Calculated properties

Within RPBE on rescaled r2SCAN geometries, a freestanding 2.99 nm (110) film of cubic titanium nitride (TiN) (Fm-3m) (number of atomic layers N = 20) is found to have an electronic density of states at the Fermi energy, N(EF) of 0.451 states/(eV atom).

Ti(CH3CH(CH3)O)3(CH3C(CH3)O) adsorbed on Al-terminated Al3Ti(110) was studied in rev-vdW-DF2, where its shortest Ti_ads–Ti_surf distance equals 2.77 Å, its shortest Ti–Al bond length between adsorbate and surface equals 2.81 Å, its shortest O–Al bond length between adsorbate and surface equals 1.88 Å, its shortest C–Al bond length between adsorbate and surface equals 2.12 Å, its largest C-C bond length inside the adsorbate equals 1.52 Å and its length of the longest Ti-O bond within the adsorbed species equals 2.07 Å.